Crystal  Symmetry  System  Functional  ΔH$_{sol}$(Cu on N site) [eV]  ΔH$_{sol}$(Cu on N site) at saturation [eV]  Volume change per Cu atom substituting for N [Å³]
Hf$_6$C$_2$N$_3$  P$\bar{3}$1m  dilute-limit Cu incorporation  DFT-PBEsol  1.60  2.04  12.0